LDA gives a 2D sheet of BSe (2L, θ = 180°, Se atop Se) an IP of 5.8 eV. LDA gives a 2D sheet of LuOBr (parallel-stacked bilayer, Br on top of Lu) an IP of 7.3 eV. BEEF-vdW predicts that a sheet of NpO2F2 has an IP of 7.8 eV. r²SCAN+D3(BJ) gives a 2D sheet of Te$_2$Se (double layer, interlayer rotation 180°, Te at the Se top site) (remark: doubtful) an IP of 5.8 eV. r²SCAN+D3(BJ) predicts that a sheet of Sc2Se3 (two layers, parallel, Se over Sc) has an IP of 6.7 eV. TASK gives a sheet of PbAt2 (two layers, turned 180°, At over Pb) an IP of 6.1 eV. MGGAC gives a 2D sheet of Sb$_2$SSe$_2$ (double layer, interlayer rotation 180°, Se at the S top site) an IP of 5.5 eV. HISS gives a sheet of PbZnSeTe (two layers, turned 180°, Se over Te) (remark: doubtful) an IP of 6.1 eV.